## Sc₃AlN (space group Cmmm)
MACE-MPA-0 (machine-learned potential) results
GH: 62.58 GPa
VRH-averaged elastic modulus E: 152.9 GPa
Hill-averaged Poisson ratio: 0.222
aggregate compressional wave velocity VP: 7.198 km s⁻¹
polycrystalline shear wave velocity: 4.303 km s⁻¹
Debye temperature derived from elastic moduli: 548.4 K
lab value: Sc3AlN (cubic, Pm-3m): Young's modulus 249 GPa